Computed values

formula; system; theory; remark; enthalpy change on sublimation at 298 K [kJ mol⁻¹]
solid Ni(tmeda)(acac)2; molecular crystal, space group Pc, 2 formula units per primitive cell; r2SCAN-D4//rev-vdW-DF2; the same calculation in rev-vdW-DF2 missed its lab check on differences between like compounds; 106.3
solid Zn(C8H14NO)2 (C8H14NO has SMILES CCCN=C(C)C=C(C)[O-]); molecular crystal, space group C2, 2 formula units per primitive cell; PBE0-D4//rev-vdW-DF2; the same calculation in rev-vdW-DF2 missed its lab check on differences between like compounds; 123.2
sublimation Ga2(C7H17N2O)2(Me)4(s) → Ga2(C7H17N2O)2(Me)4(g) (C7H17N2O has SMILES CN(C)CC([O-])CN(C)C); molecular crystal, space group P-1, 1 formula unit per primitive cell, hypothetical structure derived from the In analogue, idealized ordered version of a disordered crystal; r2SCAN+rVV10//rev-vdW-DF2; the same calculation in rev-vdW-DF2 missed its lab check on differences between like compounds; 146.3
solid Cr(C5H4Me)2; molecular crystal, space group P21/c, Z = 4 in the primitive cell; r2SCAN+rVV10//rev-vdW-DF2; the same calculation in rev-vdW-DF2 missed its lab check on differences between like compounds; 93.4
solid Ga(CH2SiMe3)3 (CH2SiMe3 has SMILES C[Si](C)(C)[CH2-]); molecular solid, space group: P-1, formula units per primitive cell: 2, packing: hypothetical, from the In analog; r2SCAN-D4//rev-vdW-DF2; the same calculation in rev-vdW-DF2 missed its lab check on differences between like compounds; 91.5
solid Mo(dmamp)2(NtBu)2; molecular crystal, space group P-1, 2 formula units per primitive cell, hypothetical packing copied from the W analogue; r2SCAN+rVV10//rev-vdW-DF2; the same calculation in rev-vdW-DF2 missed its lab check on differences between like compounds; 130.6